Simulation summary

r²SCAN ΔSCF on r²SCAN+rVV10 geometries run on clean β-Si3N4(0001) surface, surface N atom (bonded to 2 Si, and to N of the adsorbate; 0.3 Å below the adsorbate-free surface's top heavy atom) beside intact adsorbed N2O, θ = 0.67 nm⁻² (remark: its lab check passed, but had no case like this; the surface is metastable, as it has a lower form) finished: N 1s binding energy (referenced to the vacuum level of the adsorbate-free surface, calibrated to one measured line) = 404.87 eV, ΔBE(N 1s) vs. the substrate peak = 2.24 eV, N 1s CLS in the initial-state approximation, relative to the substrate peak = 2.00 eV, N 1s final-state shift vs. the substrate line = 0.24 eV